triclinic Sc2InAuO6 in P-1 by MACE-MPA-0 (machine-learned potential) → formation energy per atom -2.3 eV per atom
cubic Ge6SiO8 in F-43m by HSE → formation energy per atom -1.5 eV per atom
tetragonal SrZnSi2N4 in I-4 by r²SCAN → formation energy per atom -1.0 eV per atom
tetragonal ZrVCu2Ge4 in P4mm by r²SCAN → formation energy per atom -0.3 eV per atom
tetragonal RbNaZnO2 in I4mm by GGA-PBEsol → formation energy per atom -1.2 eV per atom
Ba4N3F in Pm-3m by HSE (remark: doubtful: it includes the strain energy of another functional's geometry) → formation energy per atom -0.7 eV per atom
tetragonal ZrAg2 in I4/mmm by rVV10 → formation energy per atom -0.1 eV per atom
orthorhombic BaYCuSe3 in Cmcm by r2SCAN+SOC (remark: doubtful: it includes the strain energy of another functional's geometry) → formation energy per atom -1.9 eV per atom
ZrNiCuAl in F-43m by GGA-PBEsol → formation energy per atom -0.5 eV per atom
trigonal Ti2MoC2Si in P3m1 by r2SCAN+SOC → formation energy per atom -0.7 eV per atom
rhombohedral BaBiO3 in R3 by r²SCAN → formation energy per atom -1.9 eV per atom
Pb2AlTaO6 in Pmm2 by MS-PBEl (remark: doubtful: it includes the strain energy of another functional's geometry) → formation energy per atom -2.1 eV per atom
tetragonal Ti4NiAu in P4/mmm by LDA → formation energy per atom -0.4 eV per atom
MgAu2SnTe4 in I-4 by rev-vdW-DF2 → formation energy per atom -0.2 eV per atom
monoclinic CsAuClF2 in C2/m by PBEsol+D3(BJ) → formation energy per atom -1.5 eV per atom
MgZr3O in Pm-3m by HSE → formation energy per atom -1.0 eV per atom
tetragonal AgMg2GaS4 in I-42m by HSE → formation energy per atom -1.1 eV per atom
cubic MoSnO4 in P2_13 by LDA (remark: doubtful: it includes the strain energy of another functional's geometry) → formation energy per atom -2.0 eV per atom
tetragonal Au2ZnSiTe4 in I-4 by optPBE-vdW → formation energy per atom -0.1 eV per atom
hexagonal Ni3Sb in P6_3/mmc by HSE → formation energy per atom -0.2 eV per atom; vs experiment: Ni3Sb (δ, Pmmn): formation enthalpy = -75.3 kJ/mol, or -0.195 eV/atom
monoclinic La4S2TeSeH4 in C2/m by mBEEF → formation energy per atom -1.6 eV per atom
tetragonal In3GaP4 in P-4m2 by GGA-PBEsol → formation energy per atom -0.2 eV per atom
Lu3ScC2F4 in Cm by SevenNet-l3i5+D3(BJ) (machine-learned potential) → formation energy per atom -2.5 eV per atom
CdSb2 in Pna21 by LDA → formation energy per atom 0.0 eV per atom